DFT results

| Crystal | System | Method | Remark | Segregation energy at the most favourable site relative to the corresponding bulk NiAl site, negative if bound [eV] |
|---|---|---|---|---|
| Ta substituting for Ni at the Σ3 (111)[1-10] symmetric tilt grain boundary in CsCl-type NiAl | GB solute coverage = 1.76 atoms nm⁻² | RPBE | not checked against measurements | -0.61 |